First-principles data

1. ZnPo in F-43m, (110) surface, 6.7 Å film: r2SCAN+D3(BJ)-ATM+SOC (remark: doubtful: it includes the strain energy of another functional's geometry) surface energy σ 0.3 J m⁻²
2. quaternary Heusler SnCoRhMn in F-43m, (1 1 0) surface, 4.3 Å film: r2SCAN surface energy σ 1.7 J m⁻²
3. MoGeO2 in R-3m, (11-20) surface, 5.6 Å film: BLYP (remark: doubtful: it includes the strain energy of another functional's geometry) surface energy σ 0.6 J m⁻²
4. Ni2Pt4CoFe in I4/mmm, (1 0 0) surface, 5.7 Å film: HSE12s (remark: doubtful: it includes the strain energy of another functional's geometry) surface energy σ 1.7 J m⁻²
5. Sc2MgSe in R-3m, (11-20) surface, 7.2 Å film: r2SCAN surface energy σ 1.0 J m⁻²
6. HfIr2Zn in Fm-3m, (110) surface, 4.4 Å film: PBEsol surface energy σ 2.1 J m⁻²
7. Cu2Ag in P-3m1, (11-20) surface, 6.7 Å film: PET-MAD-S 1.6 (machine-learned potential) surface energy σ 1.4 J m⁻²
8. RhLaGe in C2/m, (1 1 0) surface, 8.2 Å film: LDA (remark: doubtful: it includes the strain energy of another functional's geometry) surface energy σ 1.6 J m⁻²